Calculated properties

Task: estimate the HSE06 on r²SCAN geometries result for an O atom (bonded to 1 In, 1 Ga and 1 Zn; 3.74 Å from the defect) at an O vacancy (charge +2; the missing O was bonded to 1 In and 3 Zn; nearest metals Zn at 2.2 Å, In at 2.2 Å, Zn at 2.4 Å, Zn at 2.5 Å and Zn at 3.3 Å) in amorphous InGaZnO4 (a-InGaZnO4) (remark: such values missed their lab check; a learned potential made the glass).
Answer: ¹⁷O NMR quadrupolar coupling parameter C_Q 4.75 MHz